Computed values

DFT (r2SCAN) predicts that Ti₆Al₂C in Fm-3m, cubic has an average Bader charge of Ti of 0.85 e, an average Bader charge of Al of -1.38 e and an average Bader charge of C of -2.32 e.

DFT (r2SCAN) gives La₂Ni₅Cu₅ in Pmmm, orthorhombic an average Bader charge of La of 1.48 e, an average Bader charge of Ni of -0.34 e and an average Bader charge of Cu of -0.25 e.

DFT (r2SCAN) gives Ca4Ti3SnSi4O20 in P-1 an average Bader charge of Ca of 1.64 e, an average Bader charge of Ti of 2.40 e, an average Bader charge of Sn of 2.66 e, an average Bader charge of Si of 3.31 e and an average Bader charge of O of -1.48 e.

r2SCAN+rVV10 gives YAtCl₂ in C2/m, monoclinic an average Bader charge of Y of 2.09 e, an average Bader charge of At of -0.60 e and an average Bader charge of Cl of -0.74 e.

r2SCAN+rVV10 gives Sn2I3Cl in C2/m an average Bader charge of Sn of 1.08 e, an average Bader charge of I of -0.48 e and an average Bader charge of Cl of -0.72 e.

r2SCAN+rVV10 predicts that AuTe2Se in C2/m has an average Bader charge of Au of -0.33 e, an average Bader charge of Te of 0.35 e and an average Bader charge of Se of -0.37 e.

r2SCAN+rVV10 predicts that CaSn₂Cl₆ in P2₁/c, monoclinic has an average Bader charge of Ca of 1.61 e, an average Bader charge of Sn of 1.35 e and an average Bader charge of Cl of -0.72 e.

DFT (r2SCAN) predicts that MgAu₃Al in Pmmm, orthorhombic has an average Bader charge of Mg of 1.62 e, an average Bader charge of Au of -1.23 e and an average Bader charge of Al of 2.06 e.

DFT (r2SCAN) predicts that Rh₅Zn₂InB₂ in P4/mbm, tetragonal has an average Bader charge of Rh of -0.43 e, an average Bader charge of Zn of 0.65 e, an average Bader charge of In of 0.56 e and an average Bader charge of B of 0.14 e.

r2SCAN+rVV10 predicts that Fr(NH₃)₂NH₂ in C222₁, orthorhombic has an average Bader charge of Fr of 0.87 e, an average Bader charge of N of -1.25 e and an average Bader charge of H of 0.36 e.

DFT (r2SCAN) gives Ni₆Zn₅Ga in P2/m, monoclinic an average Bader charge of Ni of -0.25 e, an average Bader charge of Zn of 0.24 e and an average Bader charge of Ga of 0.30 e.

r2SCAN+U gives NiPd(BO₃)₂ in R-3, rhombohedral an average Bader charge of Ni of 1.44 e, an average Bader charge of Pd of 1.59 e, an average Bader charge of B of 2.42 e and an average Bader charge of O of -1.31 e.

DFT (r2SCAN) predicts that CaAuGaAl in Cmc2₁, orthorhombic has an average Bader charge of Ca of 1.37 e, an average Bader charge of Au of -2.13 e, an average Bader charge of Ga of -0.34 e and an average Bader charge of Al of 1.11 e.

DFT (r2SCAN) gives Pr₃SbO₇ in Cmcm, orthorhombic an average Bader charge of Pr of 2.23 e, an average Bader charge of Sb of 3.04 e and an average Bader charge of O of -1.39 e.

DFT (r2SCAN) predicts that CaZnIn₂ in Cmcm, orthorhombic has an average Bader charge of Ca of 1.35 e, an average Bader charge of Zn of -0.47 e and an average Bader charge of In of -0.44 e.

DFT (r2SCAN) predicts that Ba₂AgGa₃Al₄ in P-4m2, tetragonal has an average Bader charge of Ba of 1.17 e, an average Bader charge of Ag of -1.15 e, an average Bader charge of Ga of -1.34 e and an average Bader charge of Al of 0.71 e.